| Compound | Case | Method | Remark | Result |
|---|---|---|---|---|
| the reaction HCOOH* → HCO* + OH* on Ir(211) precovered with 1.6 hfac per nm² | 1.82 nm² cell, hfac: hexafluoroacetylacetonate | r2SCAN+rVV10//rev-vdW-DF2 | not checked against measurements | reaction energy with each species adsorbed separately -0.62 eV |
| CH3CH2OH* → CH3CHOH* + H* on Ru(0001) precovered with 1.3 dmbd nm⁻² | 1.59 nm² cell, dmbd: 2,3-dimethylbutadiene | r2SCAN+rVV10//rev-vdW-DF2 | not checked against measurements | reaction energy with each species adsorbed separately -0.23 eV |
| the reaction SiICH3* → SiCH3* + I* on Si/Ti-terminated Ti5Si3(0001) | - | r2SCAN+rVV10//rev-vdW-DF2 | not checked against measurements; run without spin, with rev-vdW-DF2's change with spin added; the program warned about an electronic state | reaction energy with each species adsorbed separately -1.19 eV |
| Si4O5N2 in non-crystalline form | reaction Si-N + H2 → Si-H + H-N of one molecule with one Si-N bond, attack at Si bearing 1 O and 3 N, one 1.71 Å bond chosen as representative, leaving N attached to 3 Si with its other bonds 113° and 119° from it | PBE0-D3(BJ) on r2SCAN+rVV10 geometries | the same calculation in r2SCAN+rVV10 missed its lab check on reaction energies; a learned potential made the glass; the attacked bond doesn't fully break | energy change on reaction, starting from the free gas and the gas-free glass (negative when favoured) 1.79 eV |
| decomposition of surface-bound CH3CH2CH2 to surface-bound CH3CH2CH and hydrogen adatom on Rh(100) | - | optB88-vdW//rev-vdW-DF2 | not checked against measurements | reaction energy with each species adsorbed separately -0.24 eV |
| hydroxylated (101) surface of α-cristobalite SiO2, 4.9 OH nm⁻², all single silanols | reaction O-GaEt2* + OH → O-GaEt(OH)* + Et (ligand's substitution by a radical; following O-H* + GaEt3 → O-GaEt2* + C2H6; the grafted Ga is bonded to one O and one OH of the surface), surface supercell of 1.63 nm² | ωB97M-V//r2SCAN+rVV10 | not checked against measurements | reaction energy from separated reactants to separated products -1.56 eV; reaction energy from separated reactants to separated products, best site found -1.78 eV; ΔE_rxn from the separated reactants to the adsorbed products, prior to desorption -1.88 eV; desorption energy E_des (gaseous product) 0.32 eV |
| SiH3Cl* → SiH3* + Cl* step on Si-terminated NiSi2(111) at a CH2CHCH2 precoverage of 5.2 nm⁻² | A = 1.15 nm² | r2SCAN+rVV10//rev-vdW-DF2 | not checked against measurements; the surface itself rearranges; the layer has a lower arrangement that the search missed; the search may have missed a lower arrangement of the layer | reaction energy with each species adsorbed separately -0.67 eV |
| reaction Al(C2H5)2(hfac)* → Al(C2H5)2* + hfac* on Al/Cu-terminated θ-CuAl2(101) | hfac: hexafluoroacetylacetonate | rev-vdW-DF2 | this method puts whole depositions too far uphill; the surface itself rearranges | reaction energy with each species adsorbed separately 0.64 eV |
| formation of MoN* and HBr* from MoNBr* and H* on the (001) facet of β-Mo2N terminated by both molybdenum and nitrogen | - | r2SCAN+rVV10//rev-vdW-DF2 | this method puts whole depositions too far uphill | reaction energy with each species adsorbed separately 2.86 eV |
| surface step SiHOC(CH3)(CHC(CH3)(O))* → acac* + SiH* on the Co/Si-terminated CoSi2(110) surface | acac: acetylacetonate | rev-vdW-DF2 | not checked against measurements | reaction energy with each species adsorbed separately -0.24 eV |
| H-covered Ge(001)-2×1 | reaction H(g) + H* → H2(g) (abstraction by a radical) at a surface Sn atom next to Ge, 2.56 nm² cell | r2SCAN+rVV10 | not checked against measurements | reaction energy from separated reactants to separated products -1.83 eV; ΔE_rxn from the separated reactants to the adsorbed products, prior to desorption -1.85 eV; desorption energy E_des (gaseous product) 0.02 eV |
| reaction Hf(CH3O)(MeCp)2(NH)* → Hf(MeCp)2(NH)* + CH3O* on Hf/N-terminated HfN(100) | - | rev-vdW-DF2 | this method puts whole depositions too far uphill; an adsorbate's ring lies on the surface, and has nearly left its metal | reaction energy with each species adsorbed separately -0.28 eV |
| hydroxylated α-Al2O3(0001) with 15.3 bridging OH/nm² | reaction O-H* + O-SiH(NMe2)2* → (O)2SiH(NMe2)* + HNMe2 (later ligand exchange; following O-H* + SiH(NMe2)3 → O-SiH(NMe2)2* + HNMe2; the grafted Si is bonded to one O of the surface), surface supercell of 1.37 nm² | ωB97M-V//r2SCAN+rVV10 | not checked against measurements | reaction energy to the separated products at the best site found 0.20 eV |
| surface reaction cyclo[C(CH3)(SiCl2)CHCHCHCH]* -> cyclo[C(CH3)(SiCl)CHCHCHCH]* + Cl* on Si-terminated ZrSi2(021) (cell setting with c < a < b) | - | r2SCAN+rVV10//rev-vdW-DF2 | not checked against measurements | reaction energy with each species adsorbed separately -0.54 eV |
| reaction MoI* → Mo* + I* on Mo/Si-terminated tetragonal MoSi2(110) | - | r2SCAN+rVV10//rev-vdW-DF2 | this method puts whole depositions too far uphill | reaction energy with each species adsorbed separately 0.72 eV |
| reaction Cu(dmap)2* → Cu(dmap)* + dmap* on Al/Cu-terminated η2-CuAl(001) (axes b < c < a) | dmap: 1-dimethylamino-2-propoxide | optB88-vdW//rev-vdW-DF2 | this method puts whole depositions too far uphill | reaction energy with each species adsorbed separately -0.68 eV |